Simulation summary

Calculations on Ir7Ni3 (space group C2/m) (+2.25% biaxial strain in the (001) plane) with r2SCAN yield an electronic DOS in a window of about ±0.2 eV centered on the Fermi energy of 1.050 states/eV per atom, a spin polarisation near the Fermi level of -10.23 % and a maximum local spin moment of 0.800 Bohr magnetons.